We ran MVS on PtFe in Pmma and found that its DOS within ~0.4 eV of E_F is 0.714 states/eV per atom and its maximum local spin moment is 3.166 Bohr magnetons. As measured, PtFe (CuAuI type, P4/mmm) has an ordered moment of 2.8 μB (for Fe, 300 K, atomically ordered).

We ran LDA on Ru2CaBa3S9 in P-3m1 and found that its DOS within ~0.4 eV of E_F is 0.751 states/eV per atom.

We ran r²SCAN+SOC on AlNb3N2 in P63/mmc ((0001)-plane biaxial strain: -1%) and found that its DOS within ~0.4 eV of E_F is 0.603 states/eV per atom, its energy difference ΔE with respect to the unstrained lattice is 2.955 meV atom⁻¹ and its mean biaxial stress (tension positive) is -3.069 GPa.

When PdPt2Fe3 in P4/mmm (uud state) is calculated with LDA, the DOS within ~0.4 eV of E_F is 1.322 states/eV per atom, the spin polarization around the Fermi energy is -8.71 %, the maximum local spin moment is 2.728 Bohr magnetons and the energy relative to the FM-initialized state is 147.7 meV per Fe atom.